Computed values

Cl at the Σ11 STGB (boundary plane (332), tilt axis [11̄0]) in fcc Cu, areal solute density 0.83 atoms/nm² | GGA-PBEsol (remark: the same calculation in r2SCAN missed its lab check) | lowest segregation energy E_seg,min with respect to the most stable solute site in bulk Cu (negative if bound) -0.84 eV